{"compound": "La2FePdGe4", "space_group": "No. 38", "system": "in the ferromagnetic phase", "method": "vdW-DF-C09", "remark": "doubtful: it includes the strain energy of another functional's geometry", "formation energy [eV per atom]": -0.69}
{"compound": "ordered In0.875Al0.125As", "space_group": "No. 47", "method": "OFR2", "remark": "doubtful: it includes the strain energy of another functional's geometry", "formation energy [eV per atom]": -0.14}
{"compound": "MnFeCo2Ge2", "space_group": "No. 26", "method": "r²SCAN", "remark": "doubtful: it includes the strain energy of another functional's geometry", "formation energy [eV per atom]": -0.10}
{"compound": "BaYCuTe3", "space_group": "No. 63", "method": "rSCAN", "remark": "doubtful: it includes the strain energy of another functional's geometry", "formation energy [eV per atom]": -1.46}